MS1 gives Ag3Co5Ti2 (P3m1) a near-Fermi-level density of states (DOS, window half-width ≈ 0.4 eV) of 0.737 states/eV per atom, a spin polarization around the Fermi energy of -30.30 % and a highest spin moment of any atom of 1.981 μ_B.
DFT (PBEsol) gives neutral interstitial Ti in AlCuS4Ti (Imma) (simulation box of 28 atoms) a near-Fermi-level density of states (DOS, window half-width ≈ 0.4 eV) of 0.423 states/eV per atom.
DFT (PBEsol) gives Sc on the Ti site in α-Cr2Ti (substitution level 1/8) a near-Fermi-level density of states (DOS, window half-width ≈ 0.4 eV) of 0.729 states/eV per atom.
SG4 predicts that a neutral In antisite on the Y site (next to 2 In, 3 Te and 10 Y) in In3Te3Y10 (P-62m) (simulation box of 32 atoms) has a near-Fermi-level density of states (DOS, window half-width ≈ 0.4 eV) of 0.785 states/eV per atom.
HSE06 hybrid DFT gives PPdTi (Pnma) a near-Fermi-level density of states (DOS, window half-width ≈ 0.4 eV) of 0.490 states/eV per atom.
HSE06 hybrid DFT predicts that a neutral Si antisite on the Ge site (site 2 of 3) in Ge4SiSn3 (Amm2) (simulation box of 32 atoms) has a near-Fermi-level density of states (DOS, window half-width ≈ 0.4 eV) of 0.043 states/eV per atom.
MGGAC predicts that Mo12PtSi3 (Pmmm) has a near-Fermi-level density of states (DOS, window half-width ≈ 0.4 eV) of 0.499 states/eV per atom.
DFT (PBEsol) gives a neutral Co antisite on the Al site in Al3CoCuHf3Rh (P-6) (simulation box of 27 atoms) a near-Fermi-level density of states (DOS, window half-width ≈ 0.4 eV) of 0.561 states/eV per atom, a spin polarization around the Fermi energy of -3.69 %, a total spin moment per cell of 0.404 μ_B and a highest spin moment of any atom of 0.471 μ_B.
r2SCAN meta-GGA predicts that a neutral vacant Hf site in GaHfRh2 (P4/mmm) (simulation box of 32 atoms) has a near-Fermi-level density of states (DOS, window half-width ≈ 0.4 eV) of 0.318 states/eV per atom.
AM05 predicts that Al on the Ni site (site 3 of 4) in CoFe2Ni4 (R3m) (doped with 25% aluminum) has a near-Fermi-level density of states (DOS, window half-width ≈ 0.4 eV) of 1.079 states/eV per atom, a spin polarization around the Fermi energy of -46.06 %, a total spin moment per cell of 7.921 μ_B and a highest spin moment of any atom of 2.510 μ_B.
MS-PBEl predicts that Mg2CrMn3S8 (R-3m) has a near-Fermi-level density of states (DOS, window half-width ≈ 0.4 eV) of 0.603 states/eV per atom, a spin polarization around the Fermi energy of -4.84 % and a highest spin moment of any atom of 3.048 μ_B.
DFT (PBEsol) predicts that W on the Ta site (site 2 of 2) in C3HfNbTa (P4mm) (substitution level 1/8) has a near-Fermi-level density of states (DOS, window half-width ≈ 0.4 eV) of 0.299 states/eV per atom.
AM05 predicts that Ir2MnRu3 (P2/m) has a near-Fermi-level density of states (DOS, window half-width ≈ 0.4 eV) of 1.029 states/eV per atom, a spin polarization around the Fermi energy of 2.31 % and a highest spin moment of any atom of 1.692 μ_B.
r²SCAN+rVV10 gives a neutral vacant Co site (site 2 of 2) in Co2Pt (Pnma) (simulation box of 24 atoms) a near-Fermi-level density of states (DOS, window half-width ≈ 0.4 eV) of 0.814 states/eV per atom, a spin polarization around the Fermi energy of -70.70 %, a total spin moment per cell of 32.75 μ_B and a highest spin moment of any atom of 2.156 μ_B.
DFT (PBEsol) gives Ba2O6RuTa (Cmmm) (remark: doubtful: it relaxed to a cell whose proportions differ from the given one's by over 8%) a near-Fermi-level density of states (DOS, window half-width ≈ 0.4 eV) of 0.274 states/eV per atom and a highest spin moment of any atom of 0.000 μ_B.
r2SCAN meta-GGA predicts that a neutral Ir vacancy in ZrIr2Pt (P4/mmm) (32-atom cell) has a near-Fermi-level density of states (DOS, window half-width ≈ 0.4 eV) of 0.546 states/eV per atom.
HSE12s gives D03 AlCu3 a near-Fermi-level density of states (DOS, window half-width ≈ 0.4 eV) of 0.224 states/eV per atom.
r2SCAN meta-GGA predicts that AlAu12InPd2 (Cmmm) has a near-Fermi-level density of states (DOS, window half-width ≈ 0.4 eV) of 0.309 states/eV per atom.
r²SCAN-L predicts that a neutral vacant Co site in CoIrLaSi2 (I-4m2) (simulation box of 25 atoms) has a near-Fermi-level density of states (DOS, window half-width ≈ 0.4 eV) of 0.521 states/eV per atom.
OFR2 gives Br on the Se site (site 1 of 3) in S3Se3Sn2Ta (P3m1) (doped with 16.7% bromine) a near-Fermi-level density of states (DOS, window half-width ≈ 0.4 eV) of 0.329 states/eV per atom.
r2SCAN meta-GGA gives Sn on the Si site in Co3Si (P63/mmc) (substitution level 1/6) a near-Fermi-level density of states (DOS, window half-width ≈ 0.4 eV) of 0.941 states/eV per atom, a spin polarization around the Fermi energy of -59.26 %, a total spin moment per cell of 24.75 μ_B and a highest spin moment of any atom of 1.491 μ_B.
MS0 predicts that AgMgO2 (Cmmm) has a near-Fermi-level density of states (DOS, window half-width ≈ 0.4 eV) of 0.256 states/eV per atom.
LAK predicts that Cd on the Al site (9-fold site) in Al16Rh7Ti6 (Fm-3m) (substitution level 1/16) has a near-Fermi-level density of states (DOS, window half-width ≈ 0.4 eV) of 0.566 states/eV per atom.
HSE06 hybrid DFT predicts that a neutral Ag antisite on the Mg site (next to 7 Ag, 6 Mg and 1 Sn) in Ag3Mg4Sn (R-3m) (simulation box of 32 atoms) has a near-Fermi-level density of states (DOS, window half-width ≈ 0.4 eV) of 0.238 states/eV per atom.
DFT (PBEsol) predicts that a neutral Zn antisite on the Ti site in Cu3TiZn4 (P4/mmm) (simulation box of 32 atoms) has a near-Fermi-level density of states (DOS, window half-width ≈ 0.4 eV) of 0.421 states/eV per atom.
DFT-LDA gives a neutral V vacancy in VMoC (P3m1) (27-atom cell) a near-Fermi-level density of states (DOS, window half-width ≈ 0.4 eV) of 0.587 states/eV per atom.
HISS gives a neutral Pd vacancy in TiPdNiSn (F-43m) (32-atom cell) a near-Fermi-level density of states (DOS, window half-width ≈ 0.4 eV) of 0.390 states/eV per atom.
vdW-DF-cx predicts that neutral interstitial H in Al2AuMg8 (Immm) (simulation box of 44 atoms) has a near-Fermi-level density of states (DOS, window half-width ≈ 0.4 eV) of 0.337 states/eV per atom.
DFT-LDA gives V3MoB4 (Pm) a near-Fermi-level density of states (DOS, window half-width ≈ 0.4 eV) of 0.393 states/eV per atom.
DFT (PBEsol) gives a neutral vacant P site (next to 3 Ti and 3 V) in C2P2TiV3 (P3m1) (simulation box of 32 atoms) a near-Fermi-level density of states (DOS, window half-width ≈ 0.4 eV) of 0.473 states/eV per atom.
BEEF-vdW predicts that Ga on the Sn site (10-fold site) in Pt2Sn3 (P63/mmc) (doped with 4.17% gallium) (remark: doubtful: differences from other cells or methods may come from unequal k-meshes, smearings or other settings) has a near-Fermi-level density of states (DOS, window half-width ≈ 0.4 eV) of 0.357 states/eV per atom.
HSE06 hybrid DFT predicts that Sb on the Pd site (10-fold site) in Pd3S (Cmcm) (doped with 4.17% antimony) has a near-Fermi-level density of states (DOS, window half-width ≈ 0.4 eV) of 0.339 states/eV per atom.